Simulation summary

## trigonal Al3NP2 (P3m1, no. 156)
DFT (PBE) results
remark: doubtful: the gap is so narrow that the bands may be crossed or inverted
calculated electronic band gap: 0.1 eV

## orthorhombic KBiHf2O6 (Amm2, no. 38), started as Cm
HSE06@PBE results
calculated electronic band gap: 5.1 eV

## 1T-manganese ditelluride
DFT-LDA results
calculated electronic band gap: 0.0 eV

## MoAsF (R3m), +2.25% uniaxial strain along [1-100]
r2SCAN meta-GGA results
calculated electronic band gap: 1.2 eV

## antifluorite magnesium stannide (Fm-3m, no. 225)
HSE06 hybrid DFT results
calculated electronic band gap: 0.2 eV
measured: band gap = 0.2 eV

## orthorhombic Ba3HfSn2O9 (Cmmm, no. 65)
revPBE results
calculated electronic band gap: 2.3 eV

## monoclinic Fe2WMoO8 (P2, no. 3), -0.8% biaxial strain in the (010) plane
DFT (PBE) results
calculated electronic band gap: 0.0 eV

## BaMnO3 (R3m), +4.5% biaxial strain in the (0001) plane, other dimensions held
HSE06 hybrid DFT results
calculated electronic band gap: 3.0 eV

## tetragonal SnZrO3 (P4mm, no. 99)
DFT (PBEsol) results
calculated electronic band gap: 1.3 eV

## ZrSi3C4 (P3m1)
GFN1-xTB (tight binding) results
calculated electronic band gap: 0.6 eV

## monoclinic CrCoNi2B4 (Pm, no. 6), +0.75% biaxial strain in the (001) plane
DFT-LDA results
calculated electronic band gap: 0.0 eV

## orthorhombic SiGeN2F2 (Cmmm, no. 65), at 1.5 GPa
r2SCAN+D3(BJ) results
calculated electronic band gap: 1.9 eV